| crystal | symmetry | system | functional | remark | result |
|---|---|---|---|---|---|
| AgCd2GaSe4 | Cm | ε_biax = +2% in the (010) plane | PBEsol | - | total energy per atom referenced to zero strain 4.488 meV per atom; ⟨σ_∥⟩ (tension positive) 1.473 GPa |
| Zn3InAlSe6 | R3 | ε_biax = -1.5% in the (0001) plane | PBEsol | - | harmonic mean of the directional hole effective masses 1.101 m_e; median photon energy hν for optical transitions 5.007 eV; total energy per atom referenced to zero strain 3.500 meV per atom; ⟨σ_∥⟩ (tension positive) -1.501 GPa |
| LaPd4Zn | P-6m2 | - | HSE06 | - | calculated bandgap energy 0.00 eV |
| Hf2ScN | P63/mmc | - | PBEsol | without LO-TO splitting | highest Γ-point phonon frequency 496 cm-1 |